Calculated properties

gaseous Cu(acac)(thf), name: (acetylacetonato)(tetrahydrofuran)copper by ωB97X-D3(BJ) -> length of the shortest bond between central Cu and ligand O 1.906 Å, center-to-ligand d_max(Cu–O) 2.088 Å, minimum bond angle θ(O–Cu–O) 98 deg, widest angle at copper between two Cu–O bonds 160 deg